bare C54-TiSi2(001) versus amorphous SiO2 with 4.1 OH per nm², initial uptake of bis(acetylacetonato)dicarbonylruthenium with no inhibitor, precursor at 10 Pa by transition-state theory on optB88-vdW//r2SCAN+rVV10 (no better than guessing on published processes) (remark: r2SCAN+rVV10 missed its lab check on sticking probabilities; first steps on ideal surfaces, not a film's selectivity; one patch of a glass that a learned potential made; the limits are for a further step that takes 1 s or no time; the slab has a lower form; this approach missed its lab check on selectivity; uptake on SiO2 is rough; uptake on TiSi2(001) may be too high) -> lower limit of log10 of the uptake rate on TiSi2(001) over that on SiO2 (150 °C) 0.0, upper limit of log10 of the uptake rate on TiSi2(001) over that on SiO2 (150 °C) 7.6